DFT results

α-cristobalite SiO<sub>2</sub>(101) at a hydroxyl coverage of 4.9 nm⁻² (one OH per silanol Si), reaction O-AlEt2* + H2O2 → O-AlEt(OOH)* + C2H6 (co-reactant's ligand exchange; following O-H* + AlEt3 → O-AlEt2* + C2H6; the grafted Al is bonded to one O and one OH of the surface), 1.63 nm² cell by r2SCAN+rVV10 -> post-reaction bond distance R(Al-O) of the newly formed bond 1.79 angstrom, post-reaction bond distance R(H-O) of the newly formed bond 0.98 angstrom